First-principles data

CsK2At3 (space group #164), (11-20) slab, film thickness 10.4 Å | DFT (r2SCAN) | electron affinity 1.83 eV
BaRh2Sn (space group P63/mmc), (10-10) surface, 7.9 Å film | BLYP (remark: doubtful: it includes the strain energy of another functional's geometry) | surface energy γ 1.07 J/m^2